DFT results

tetragonal Zr₁₀RhSb₅ (I422, #97) | r²SCAN | average QTAIM charge of Zr 1.03 e | average QTAIM charge of Rh -1.98 e | average QTAIM charge of Sb -1.67 e
orthorhombic Pd₆Cu₅Al (Cmmm, #65) | r²SCAN | average QTAIM charge of Pd -0.52 e | average QTAIM charge of Cu 0.23 e | average QTAIM charge of Al 1.96 e
orthorhombic Rb₂Ta₃S₆ (Cmc2₁, #36) | r²SCAN | average QTAIM charge of Rb 0.81 e | average QTAIM charge of Ta 1.74 e | average QTAIM charge of S -1.14 e
rhombohedral Zn₂In₂S₅ (R3m, #160) | r²SCAN+rVV10 | average QTAIM charge of Zn 0.96 e | average QTAIM charge of In 1.38 e | average QTAIM charge of S -0.93 e
tetragonal LaPd₂Sb₂ (I4/mmm, #139) | r²SCAN | average QTAIM charge of La 1.58 e | average QTAIM charge of Pd -0.57 e | average QTAIM charge of Sb -0.22 e
tetragonal VPd₁₄Pt (P4/mmm, #123) | r²SCAN | average QTAIM charge of V 1.31 e | average QTAIM charge of Pd -0.08 e | average QTAIM charge of Pt -0.22 e
trigonal Rb₃SrHg₂Cl₉ (P-3m1, #164) | r²SCAN+rVV10 | average QTAIM charge of Rb 0.90 e | average QTAIM charge of Sr 1.60 e | average QTAIM charge of Hg 0.97 e | average QTAIM charge of Cl -0.69 e
half-Heusler MgCuSn | r²SCAN | average QTAIM charge of Mg 1.58 e | average QTAIM charge of Cu -1.04 e | average QTAIM charge of Sn -0.54 e